Calculated properties

Crystal & Space group & Functional & Result \\
\hline
AlSiPS & P3m1, trigonal & r²SCAN+rVV10 & nearest neighbours (Si–P) 2.28 Å; nearest neighbours (Al–S) 2.29 Å \\
Sc8CuIn3 & P63mc & r2SCAN & nearest neighbours (Sc–Cu) 2.60 Å; nearest neighbours (Sc–In) 2.92 Å; nearest neighbours (Sc–Sc) 3.13 Å \\